## Ge2 Nb2 Ta1 [P4/mbm]
PET-MAD-S 1.6 (machine-learned potential) results
elastic constant C44: 98.81 GPa
Poisson's ratio (Hill average): 0.284
longitudinal speed of sound in a polycrystal: 5.190 km/s
transverse speed of sound in a polycrystal: 2.850 km/s
elastic Debye temperature: 371.1 K

## Zr3Ti2NbN6 [P3m1]
PET-MAD-S 1.6 (machine-learned potential) results
elastic constant C44: 174.2 GPa
Poisson's ratio (Hill average): 0.263

## Ni2ZrGe2 [P4/nmm]
PET-OMat-S (machine-learned potential) results
elastic constant C44: 51.92 GPa
Poisson's ratio (Hill average): 0.376
longitudinal speed of sound in a polycrystal: 4.992 km/s
transverse speed of sound in a polycrystal: 2.223 km/s
elastic Debye temperature: 303.3 K

## Au1 Ca3 Ge2 In3 [P-62m]
PET-OMat-S (machine-learned potential) results
elastic constant C44: 35.74 GPa
Poisson's ratio (Hill average): 0.233
longitudinal speed of sound in a polycrystal: 3.930 km/s
transverse speed of sound in a polycrystal: 2.320 km/s
elastic Debye temperature: 264.2 K

## Co1 Ge1 Ir1 Mn1 [F-43m]
DFT-HSE06 results
elastic constant C44: 107.4 GPa
largest spin moment on one atom: 3.870 μB
Poisson's ratio (Hill average): 0.316

## Co6 Pd1 [R-3m]
PET-OMat-S (machine-learned potential) results
elastic constant C44: 76.86 GPa
Poisson's ratio (Hill average): 0.275
longitudinal speed of sound in a polycrystal: 5.623 km/s
transverse speed of sound in a polycrystal: 3.130 km/s
elastic Debye temperature: 457.9 K

## Sc5RuAl4 [P4/mmm]
SevenNet-0 (machine-learned potential) results
elastic constant C44: 35.11 GPa
Poisson's ratio (Hill average): 0.382
longitudinal speed of sound in a polycrystal: 5.454 km/s
transverse speed of sound in a polycrystal: 2.385 km/s
elastic Debye temperature: 301.2 K

## Au3 Hf2 Pd1 [P4mm]
MACE-MPA-0 (machine-learned potential) results
elastic constant C44: 66.69 GPa
Poisson's ratio (Hill average): 0.370

## Fe3 Ni5 [R3m]
EAM (force field) results
elastic constant C44: 87.30 GPa
Poisson's ratio (Hill average): 0.329
longitudinal speed of sound in a polycrystal: 5.817 km/s
transverse speed of sound in a polycrystal: 2.940 km/s
elastic Debye temperature: 443.7 K

## C2 N4 Ta3 W3 [P3m1]
PET-OMAD-S (machine-learned potential) results
elastic constant C44: 204.2 GPa
Poisson's ratio (Hill average): 0.249

## tetragonal cesium strontium chloride
DFT-r2SCAN results
elastic constant C44: 8.09 GPa
Poisson's ratio (Hill average): 0.302
longitudinal speed of sound in a polycrystal: 3.459 km/s
transverse speed of sound in a polycrystal: 1.843 km/s
elastic Debye temperature: 186.5 K

## Ag1 Hf6 Sb2 [P-62m]
SevenNet-l3i5 (machine-learned potential) results
elastic constant C44: 51.10 GPa
Poisson's ratio (Hill average): 0.395
longitudinal speed of sound in a polycrystal: 3.540 km/s
transverse speed of sound in a polycrystal: 1.474 km/s
elastic Debye temperature: 177.8 K

## KNbO3 (potassium metaniobate) [R-3]
DFT-PBEsol results
elastic constant C44: 24.71 GPa
Poisson's ratio (Hill average): 0.308
longitudinal speed of sound in a polycrystal: 5.566 km/s
transverse speed of sound in a polycrystal: 2.933 km/s
elastic Debye temperature: 395.7 K

## Ir12CoRu2 [I4/m]
PET-OMat-S (machine-learned potential) results
elastic constant C44: 246.1 GPa
highest zone-centre vibration of the computed cell: 210.2 cm⁻¹
energy of mixing from Ir4Co and Ir4Ru in the I4/m structure: 5.770 meV/atom
Poisson's ratio (Hill average): 0.232
longitudinal speed of sound in a polycrystal: 5.438 km/s
transverse speed of sound in a polycrystal: 3.214 km/s

## Al4 Ir3 Rh1 [I4/mmm]
PET-OMAD-S (machine-learned potential) results
elastic constant C44: 126.9 GPa
Poisson's ratio (Hill average): 0.285
longitudinal speed of sound in a polycrystal: 5.445 km/s
transverse speed of sound in a polycrystal: 2.988 km/s
elastic Debye temperature: 418.6 K

## Mo6 P4 Zr1 [P-6m2]
SevenNet-l3i5 (machine-learned potential) results
elastic constant C44: 100.3 GPa
highest zone-centre vibration of the computed cell: 338.4 cm⁻¹
Poisson's ratio (Hill average): 0.359
longitudinal speed of sound in a polycrystal: 6.256 km/s
transverse speed of sound in a polycrystal: 2.931 km/s
elastic Debye temperature: 397.3 K

## Mg5 Se4 Te1 [I-4m2]
PET-MAD-S 1.6 (machine-learned potential) results
elastic constant C44: 24.64 GPa
Poisson's ratio (Hill average): 0.332
longitudinal speed of sound in a polycrystal: 4.471 km/s
transverse speed of sound in a polycrystal: 2.243 km/s
elastic Debye temperature: 247.4 K

## Mg1 Na2 Se4 Sn1 [I-4]
DFT-PBEsol results
elastic constant C44: 11.12 GPa

## Rh1 Si2 Ti2 [P4/mbm]
MACE-MPA-0 (machine-learned potential) results
elastic constant C44: 107.2 GPa
Poisson's ratio (Hill average): 0.274
longitudinal speed of sound in a polycrystal: 6.737 km/s
transverse speed of sound in a polycrystal: 3.760 km/s
elastic Debye temperature: 510.6 K

## Pt1 Ru6 [P-3m1]
PET-OMAD-S (machine-learned potential) results
elastic constant C44: 131.1 GPa
Poisson's ratio (Hill average): 0.279

## SrRhO6At [P312]
PET-MAD-S 1.6 (machine-learned potential) results
elastic constant C44: 39.30 GPa
Poisson's ratio (Hill average): 0.318
longitudinal speed of sound in a polycrystal: 4.836 km/s
transverse speed of sound in a polycrystal: 2.497 km/s
elastic Debye temperature: 337.9 K

## H4NI [P4/nmm]
rev-vdW-DF2 results
elastic constant C44: 7.24 GPa
Poisson's ratio (Hill average): 0.232

## Al4 Co5 In1 [P4/mmm]
PET-OMat-S (machine-learned potential) results
elastic constant C44: 115.9 GPa
Poisson's ratio (Hill average): 0.264
longitudinal speed of sound in a polycrystal: 6.389 km/s
transverse speed of sound in a polycrystal: 3.617 km/s
elastic Debye temperature: 518.4 K

## In1 Ru1 Sc1 [I4mm]
PET-OMat-S (machine-learned potential) results
elastic constant C44: 72.46 GPa
Poisson's ratio (Hill average): 0.280
longitudinal speed of sound in a polycrystal: 4.919 km/s
transverse speed of sound in a polycrystal: 2.718 km/s
elastic Debye temperature: 340.9 K